Computed values

DD-PBE0 on HSE06 geometries run on 4H-CSi in P63mc, #186, F-F pair (F_i–F_C), 4H polytype, charge +1, spin 1/2, on the quasi-cubic site of C, about C1 symmetry, nucleus: Si with 1 F at 1.76 Å and 3 C at 1.83 to 1.85 Å, 3.64 Å from the atom with the most spin (remark: probably depends on the cell's size) finished: N↑ − N↓ in the atom's Voronoi cell = 0.084 electrons
r2SCAN+rVV10 run on Si2Cl6 adsorbate on a clean TiN(100) substrate, coverage 0.86 per nm², intact (remark: partly dissociated, with a bond stretched by over 18%) finished: closest bonding distance of adsorbate Si to surface Ti = 2.70 Å, closest bonding distance of adsorbate Cl to surface Ti = 2.43 Å, closest bonding distance of adsorbate Si to surface N = 1.84 Å, maximum adsorption-induced Si–Si bond length change = 0.475 Å, largest change in d(Si–Cl) from the free to the adsorbed molecule = 0.441 Å
optB88-vdW//rev-vdW-DF2 run on Mo(110) surface reaction step MoCl4(s) + SiH3(s) → MoCl3(s) + SiH3Cl(s), with (s) denoting an adsorbed surface species (remark: this method puts whole depositions too far uphill) finished: ΔE of reaction with adsorbates at infinite separation = 1.24 eV
harmonic transition-state theory on rev-vdW-DF2 run on reaction Co(Me-amd)* → Co* + Me-amd* on Al/Co-terminated CoAl(110), Me-amd: N,N'-dimethylacetamidinate (remark: this method missed its lab check on barriers; the program warned about an electronic state) finished: log₁₀ of the forward rate constant k_f (s⁻¹) at 200 °C = 10.6, log₁₀ of the forward rate constant k_f (s⁻¹) at 300 °C = 11.0, log₁₀ of the forward rate constant k_f (s⁻¹) at 400 °C = 11.3, lg(k_rev/s⁻¹) at 300 °C, site-normalised, unit coverages = 8.3
rev-vdW-DF2 run on CH2C(O)CHC(CH2)O* on Rh(211) finished: shortest interfacial C–Rh bond, adsorbate C to surface Rh = 2.12 Å, shortest interfacial O–Rh bond, adsorbate O to surface Rh = 2.05 Å, maximum C-C bond length within the adsorbate = 1.47 Å, maximum C-O bond length within the adsorbate = 1.32 Å
r2SCAN+rVV10 run on Sc-substituted AlN in the layered hexagonal phase, kept flat, with Sc at 16.7% cation-site occupancy, clamped to the wurtzite phase's (0001) plane at -1% biaxial strain, one quasi-random Al40Sc8N48 cell (remark: not checked against measurements) finished: cell parameter a = 3.148 Å, cell length c = 4.496 Å
harmonic transition-state theory on optB88-vdW//rev-vdW-DF2 run on reaction Ir(Me-amd)(CO)2* → Ir(CH3NC(CH3)NCH2)(CO)2* + H* on Al/Ir-terminated IrAl(110), Me-amd: N,N'-dimethylacetamidinate (remark: the same calculation in rev-vdW-DF2 missed its lab check on barriers) finished: log₁₀ of the forward rate constant k_f (s⁻¹) at 200 °C = 6.9, log₁₀ of the forward rate constant k_f (s⁻¹) at 300 °C = 8.2, log₁₀ of the forward rate constant k_f (s⁻¹) at 400 °C = 9.0, lg(k_rev/s⁻¹) at 300 °C, site-normalised, unit coverages = 6.4, log10 of the reaction probability per gas-surface collision at 300 °C = 0.0
harmonic transition-state theory on optB88-vdW//rev-vdW-DF2 run on CH3CCH2* → CH2CCH2* + H* on Co(0001) (remark: the same calculation in rev-vdW-DF2 missed its lab check on barriers; the program warned about an electronic state) finished: lg(k_rev/s⁻¹) at 300 °C, site-normalised, unit coverages = 8.6
r2SCAN run on a-Ga2O3, Ga atom (bonded to 4 O; 3.22 Å from the defect) at an O vacancy (charge 0; the missing O was bonded to 3 Ga; nearest metals Ga at 1.3 Å, Ga at 1.8 Å, Ga at 1.9 Å, Ga at 3.2 Å and Ga at 3.4 Å) (remark: such values missed their lab check; a learned potential made the glass; includes a lasting rearrangement of the glass) finished: quadrupole interaction constant C_Q of the ⁷¹Ga nucleus = 16.7 MHz, electric field gradient asymmetry parameter = 0.58
optB88-vdW//rev-vdW-DF2 run on Cl4Mo in P-31m, #162 (remark: not checked against measurements; has imaginary modes; open d shells are described poorly without a U) finished: E_f = -1.07 eV per atom; vs measured: Cl4Mo (phase not stated): formation enthalpy = -114.8 kcal/mol, or -0.9956 eV/atom (298 K)
RPBE//rev-vdW-DF2 run on CH3CHCHN(CH3)CH3/NiSi(111) with mixed Ni/Si termination (remark: the same calculation in rev-vdW-DF2 missed its lab check) finished: adsorption energy (negative values indicate binding) = -0.46 eV, formation energy (gas-phase references: CH4, NH3, H2) = 5.32 eV
LDA run on nonpolar layered hexagonal Al0.67Sc0.33N in which the layers are held flat, calcium substitutes for 6.25% of the cations and 2.08% of the nitrogen sites are left empty to compensate, stress-free, one quasi-random Al29Sc16Ca3N47 cell (remark: not checked against measurements) finished: relative energy with respect to the wurtzite phase = 26.1 meV per formula unit